Simulation summary

We ran HSE06 hybrid DFT on BaGa<sub>2</sub>As<sub>2</sub>O<sub>7</sub> (space group R32, No. 155) and found that its net moment is 0.00 μB/atom.
We ran r2SCAN+rVV10 on calcium cobalt silicide (CaCo<sub>2</sub>Si<sub>3</sub>) (space group Cmcm, No. 63) and found that its net moment is 0.00 μB/atom.